{"formula": "rhombohedral Au2 Bi1 Sb3", "sg": "R3̄, no. 148", "xc": "r²SCAN+rVV10", "calculated energy band gap [eV]": 0.00}
{"formula": "orthorhombic F2 O1 Te1", "sg": "Pnna, no. 52", "xc": "r²SCAN+rVV10", "electron DOS effective mass [m₀]": 1.9, "NC (300 K) [cm⁻³]": 6.8e+19, "energy of the next conduction band above the lowest one [eV]": 0.36, "mh* [m₀]": 2.2, "hole density-of-states effective mass [m₀]": 2.2, "effective valence band density of states (300 K) [cm⁻³]": 8e+19}
{"formula": "hexagonal B2 Ir3 Pr1", "sg": "P6/mmm, no. 191", "xc": "r2SCAN", "ΔEf [eV per atom]": -0.68}
{"formula": "orthorhombic Br1 Cl3 Cs2 Pd1", "sg": "Amm2, no. 38", "xc": "r²SCAN+rVV10", "mh* along a [m₀]": 4.8, "hole effective mass along b [m₀]": 24, "effective mass of holes in the c direction [m₀]": 25}